Compound	Case	Functional	Remark	Fermi level, counted upwards from the conduction band minimum, at which the ion takes two electrons and parts into a neutral O vacancy and a distant ion (charge +1) [eV]
fluorine-on-oxygen substitutional defect in Ga2O3 (amorphous)	Ga–O bond distances of 1.90, 1.90 and 1.98 Å at this oxygen site before the defect is introduced	HISS	a learned potential made the glass; not checked against measurements; one site in one model	-0.35
F on O's site in amorphous In-Zn oxide (In:Zn = 2:1)	at an O site originally bonded to Zn at 1.87 Å, In at 2.04 Å, Zn at 2.05 Å	HISS	a learned potential made the glass; not checked against measurements; one site in one model; a lower form exists	0.41
F_O defect in a-In-Ga-Zn-O with a cation ratio of In:Ga:Zn = 3:1:1	O site originally coordinated by two Ga at 1.85 and 1.95 Å and one In at 2.16 Å	HSE06 (relaxed in HSE06)	a learned potential made the glass; not checked against measurements; one site in one model	1.26
F_O defect in a-In-Ga-Zn-O with a cation ratio of In:Ga:Zn = 2:1:3	O site originally coordinated by three In (2.10, 2.10, 2.26 Å) and one Zn (2.17 Å)	DD-PBE0	a learned potential made the glass; not checked against measurements; one site in one model	0.78
O-site F in amorphous Ga-Zn mixed oxide ([Ga]:[Zn] = 1:2)	O site originally coordinated by Ga (1.87 Å) and three Zn (1.99, 2.20 and 2.21 Å)	DFT-r2SCAN	a learned potential made the glass; not checked against measurements; one site in one model	0.26
F_O defect in a-In-Ga-Zn-O with a cation ratio of In:Ga:Zn = 10:1:1	In–O bond distances of 2.07, 2.10 and 2.16 Å at this oxygen site before the defect is introduced	HSE06 (relaxed in HSE06)	a learned potential made the glass; not checked against measurements; one site in one model	0.95
O-site Cl in amorphous In-Zn mixed oxide ([In]:[Zn] = 5:1)	In–O bond distances of 2.04, 2.11 and 2.15 Å at this oxygen site before the defect is introduced	DFT-HSE06	a learned potential made the glass; not checked against measurements; one site in one model	0.90
F_O in a-InGaZnO4 (cooling rate 270 K/ps)	O site originally coordinated by Ga (1.82 Å) and two In (2.14 and 2.32 Å)	DFT-r2SCAN	a learned potential made the glass; not checked against measurements; one site in one model	0.70